amorphous InGaZnO4 with 6.9 OH per nm², surface Ga atom (bonded to 4 O; 4.6 Å below the adsorbate-free surface's top heavy atom) beside the adsorbed product of the step O-H* + O-Mg(C5H5)* → (O)2Mg* + CpH (earlier: MgCp2 binds at O-H and loses Cp as CpH), coverage 0.86 per nm²
functional: r2SCAN ΔSCF on r2SCAN+rVV10 geometries
remark: its lab check passed, but had no case like this; one small patch, and a learned potential made the glass; the surface is metastable, as it has a lower form; its calibration, in a metal, may not carry over; the product may have lower forms
BE(Ga 2p3/2) relative to E_vac of the surface prior to adsorption (single-line experimental calibration): 1121.79 eV